Calculations on Sn4Ge3C in P-43m with PBE yield a ρ_calc of 5.625 g/cc, an avg. NN distance rNN of 2.446 angstrom, a cell length a of 5.925 angstrom, a mean Ge–neighbor distance (4 nearest neighbors) of 2.658 angstrom and a mean C–neighbor distance (4 nearest neighbors) of 2.319 angstrom.
With r2SCAN, we obtain for the neutral Co(Al) defect (10-fold site) in RuCoAl4 in R-3m (supercell of 24 atoms) an electronic density of states near the Fermi level (within about 0.4 eV) of 0.494 states/eV per atom, a DOS spin polarization near EF of -9.39 %, a total magnetic moment per cell of 2.324 Bohr magnetons and a largest on-site spin moment of 1.769 Bohr magnetons.
With PET-MAD-S 1.6 (machine-learned potential), we obtain for InGaAlP3(11-20) in P3m1 (t_film = 4.0 Å) a surface energy per unit area of 0.66 J/m^2.
With PBEsol, we obtain for a (001)-cut slab of FeCo3 (around 8 Å thick, {111} surface in the parent cubic setting, substitutional Al on the outermost Fe sites) an electronic density of states near the Fermi level (within about 0.2 eV) of 1.178 states/eV per atom, a DOS spin polarization near EF of -56.82 % and a largest on-site spin moment of 1.538 Bohr magnetons.
With PBEsol, we obtain for Ti2TaVSi8 in C222 a ρ_calc of 5.639 g/cc, an avg. NN distance rNN of 2.499 angstrom, a cell length a of 8.137 angstrom, a unit-cell edge length b of 8.478 angstrom, a unit cell dimension c of 4.715 angstrom and a mean V–neighbor distance (10 nearest neighbors) of 2.613 angstrom.
Calculations on Sc2GeSiO7 in Cm with optB86b-vdW (remark: doubtful: it includes the strain energy of another functional's geometry) yield a ΔHf of -3.02 eV/atom.
With PET-OMat-S (machine-learned potential), we obtain for Y2Al3InN6 in C2/m a ΔHf of -1.01 eV/atom.
With rev-vdW-DF2, we obtain for a sheet of BiBr3 in C2/m (1 layer) a ΔHf of -0.93 eV/atom.
Calculations on TiNi4As2 in P42/mnm with PET-OMat-S (machine-learned potential) yield a stiffness matrix element C44 of 64.83 GPa, a frequency of the highest optical mode at Γ in the computed cell of 315.8 cm^-1, a ν (Hill average) of 0.356, a longitudinal wave speed cL in a polycrystal of 5.469 km/s, a polycrystalline shear wave velocity of 2.584 km/s and a ΘD (elastic) of 368.9 K.
Calculations on CoNiAl2(010) in Pmc21 (t_film = 9.8 Å) with PBEsol yield a surface energy per unit area of 2.14 J/m^2.
Calculations on 1T-TaS2 with r2SCAN+D3(BJ) yield a cell length a of 3.364 angstrom and a unit cell dimension c of 5.916 angstrom. Experiment gives it a = 3.36, c = 5.9 Å (octahedral coordination).
With PET-OMat-S (machine-learned potential), we obtain for K2PbP3 in R-3m a G_VRH of 20.19 GPa, a VRH-averaged elastic modulus E of 51.48 GPa, a frequency of the highest optical mode at Γ in the computed cell of 173.5 cm^-1, a ν (Hill average) of 0.275, a longitudinal wave speed cL in a polycrystal of 3.899 km/s and a polycrystalline shear wave velocity of 2.172 km/s.